Calculated properties

r2SCAN+rVV10 with HSE06 band edges gives HgGa4Sb4Te [R3m] a p type limit above valence band of 0.22 eV and a n type limit below conduction band of -0.01 eV. r2SCAN with HSE06 band edges predicts that β-Li3O4Ta (remark: only lower bounds) has a p type limit above valence band of 1.60 eV and a n type limit below conduction band of 0.69 eV. r2SCAN with HSE06 band edges predicts that orthorhombic GeN6Sr7 [Pbcn, no. 60] has a p type limit above valence band of 0.82 eV and a n type limit below conduction band of -0.43 eV. r2SCAN with HSE06 band edges gives tetragonal Ba2HfO4 [I4/mmm, no. 139] a p type limit above valence band of 0.69 eV and a n type limit below conduction band of -0.28 eV. r2SCAN+rVV10 with HSE06 band edges predicts that orthorhombic MgSe2Zn [Pmn2_1, no. 31] has a p type limit above valence band of -0.02 eV and a n type limit below conduction band of -0.02 eV. r2SCAN with HSE06 band edges gives SrCa3Ge2 [Pmc21] a p type limit above valence band of -0.43 eV and a n type limit below conduction band of -0.56 eV. r2SCAN with HSE06 band edges predicts that rhombohedral Al3GaO6 [R-3, no. 148] has a p type limit above valence band of 1.07 eV and a n type limit below conduction band of 1.59 eV. r2SCAN with HSE06 band edges gives trigonal As4BaMg5 [P-3m1, no. 164] a p type limit above valence band of -0.20 eV and a n type limit below conduction band of -0.29 eV. r2SCAN with HSE06 band edges predicts that Na3AgO2 [Ibam] (remark: only lower bounds) has a p type limit above valence band of -1.06 eV and a n type limit below conduction band of 0.47 eV. r2SCAN with HSE06 band edges gives Ca2LaNbO6 [R3] a p type limit above valence band of 1.94 eV and a n type limit below conduction band of 1.66 eV. r2SCAN+rVV10 with HSE06 band edges predicts that Rb2Te3 [Pnma] has a p type limit above valence band of -0.47 eV. r2SCAN with HSE06 band edges predicts that double perovskite La2MgO6Ti (remark: only lower bounds) has a p type limit above valence band of 1.61 eV and a n type limit below conduction band of 0.30 eV. r2SCAN+rVV10 with HSE06 band edges gives hexagonal MoTe2 a p type limit above valence band of -1.19 eV and a n type limit below conduction band of -0.85 eV. r2SCAN with HSE06 band edges gives orthorhombic Na2PtSe2 [Cmc2_1, no. 36] a p type limit above valence band of -0.58 eV and a n type limit below conduction band of 0.25 eV. r2SCAN+rVV10 with HSE06 band edges gives Zn2TeSe [P-4m2] a p type limit above valence band of -0.53 eV and a n type limit below conduction band of -0.01 eV. r2SCAN with HSE06 band edges gives trigonal AlO6TeY [P-31c, no. 163] (remark: only lower bounds) a p type limit above valence band of 1.57 eV and a n type limit below conduction band of 1.27 eV.